| crystal | space group | case | method | remark | result |
|---|---|---|---|---|---|
| ZrTe2 | C2/m | - | GGA-PBEsol | - | near-Fermi-level density of states (DOS, window half-width ≈ 0.4 eV) 0.348 states/eV per atom; unscreened plasma energy averaged over polarisation directions 3.175 eV; product of resistivity and electron mean free path, averaged over directions 28.19 10⁻¹⁶ Ω m² |
| Ca3Al2Ge2 | Immm | neutral Ge self-interstitial (Ge_i), 35-atom host supercell | r²SCAN | - | near-Fermi-level density of states (DOS, window half-width ≈ 0.4 eV) 0.266 states/eV per atom |
| Nb2CIn MAX phase | - | - | GGA-PBEsol | - | near-Fermi-level density of states (DOS, window half-width ≈ 0.4 eV) 0.436 states/eV per atom |
| Mo2AlC MAX phase | P6_3/mmc | - | revTPSS | - | near-Fermi-level density of states (DOS, window half-width ≈ 0.4 eV) 0.576 states/eV per atom |
| Co3PtPd8Ni4 | R3m | - | GGA-PBEsol | doubtful | near-Fermi-level density of states (DOS, window half-width ≈ 0.4 eV) 1.340 states/eV per atom |
| NbSi2C3 | I-4m2 | neutral C vacancy (V_C) (next to 2 Nb and 2 Si), 30-atom host supercell | r²SCAN | doubtful | near-Fermi-level density of states (DOS, window half-width ≈ 0.4 eV) 0.279 states/eV per atom |
| CuIr | P4/mmm | - | GGA-PBEsol | - | near-Fermi-level density of states (DOS, window half-width ≈ 0.4 eV) 1.330 states/eV per atom; unscreened plasma energy averaged over polarisation directions 7.522 eV; ħω_p,ab 8.116 eV; free-carrier plasma energy in the c direction 6.163 eV; product of resistivity and electron mean free path, averaged over directions 4.381 10⁻¹⁶ Ω m²; ρλ figure of merit for basal-plane transport 4.003 10⁻¹⁶ Ω m² |
| Mg14AlBi | P-6m2 | - | PBE+D3(BJ) | - | near-Fermi-level density of states (DOS, window half-width ≈ 0.4 eV) 0.395 states/eV per atom |
| MoReS4 | C2/m | - | DFT-LDA | - | near-Fermi-level density of states (DOS, window half-width ≈ 0.4 eV) 0.407 states/eV per atom |
| CuGaS2 (copper gallium sulfide) | Pmn2_1 | Ge on the Ga site (Ge_Ga), Ge doping level: 25% | r²SCAN | doubtful | near-Fermi-level density of states (DOS, window half-width ≈ 0.4 eV) 0.213 states/eV per atom |
| Fe2Ni3 | R-3m | Mn substituting for Ni (next to 12 Ni), 4.76% Mn | GGA-PBE | - | near-Fermi-level density of states (DOS, window half-width ≈ 0.4 eV) 1.179 states/eV per atom; spin polarization near the Fermi level -44.99 %; cell spin magnetic moment 51.37 Bohr magnetons; maximum spin magnetic moment on a single atom 3.223 Bohr magnetons |
| fluorite-type cobalt disilicide | - | Zn on the Co site (Zn_Co), 1-in-8 replacement | r²SCAN | - | near-Fermi-level density of states (DOS, window half-width ≈ 0.4 eV) 0.234 states/eV per atom |
| CuZnSe2 | R3m | - | WC | - | near-Fermi-level density of states (DOS, window half-width ≈ 0.4 eV) 0.522 states/eV per atom |
| TaWMo2P4 | Cm | - | DFT-LDA | - | near-Fermi-level density of states (DOS, window half-width ≈ 0.4 eV) 0.459 states/eV per atom |
| TiSnSe4 | P-3m1 | Zr on the Ti site (Zr_Ti), 1-in-4 replacement | PBE+D3(BJ) | - | near-Fermi-level density of states (DOS, window half-width ≈ 0.4 eV) 0.244 states/eV per atom |
| TiHfCN | I-4m2 | neutral N vacancy (V_N) (next to 4 Hf and 2 Ti), 32-atom host supercell | r²SCAN | - | near-Fermi-level density of states (DOS, window half-width ≈ 0.4 eV) 0.291 states/eV per atom |